formula & space group & functional & result \\
\hline
ordered Ge$_{1.5}$Si$_{1.5}$N$_4$ & R3 & PET-OMat-S (machine-learned potential) & elastic stiffness constant C$_{44}$ 108.6 GPa; Poisson's ratio ν$_H$ in the Hill approximation 0.263; calculated Vickers hardness (empirical relation) 18.44 GPa; polycrystalline P-wave velocity 9.088 km/s; polycrystalline shear wave velocity 5.152 km/s; Debye temperature from elastic wave velocities 774.5 K \\
Co$_2$Ni$_3$ & I4/mmm & PET-OMat-S (machine-learned potential) & elastic stiffness constant C$_{44}$ 133.9 GPa; Poisson's ratio ν$_H$ in the Hill approximation 0.285; polycrystalline P-wave velocity 5.978 km/s; polycrystalline shear wave velocity 3.276 km/s; Debye temperature from elastic wave velocities 492.0 K \\
ordered TiSnS$_{3.5}$Se$_{0.5}$ & P3m1 & PET-OMAD-S+D3(BJ) (machine-learned potential) & elastic stiffness constant C$_{44}$ 17.75 GPa; Poisson's ratio ν$_H$ in the Hill approximation 0.244 \\
Sn3Ge7Si6 & R3m & MACE-MPA-0 (machine-learned potential) & elastic stiffness constant C$_{44}$ 29.09 GPa; Poisson's ratio ν$_H$ in the Hill approximation 0.296; calculated Vickers hardness (empirical relation) 4.937 GPa; polycrystalline P-wave velocity 5.048 km/s; polycrystalline shear wave velocity 2.719 km/s; Debye temperature from elastic wave velocities 312.2 K \\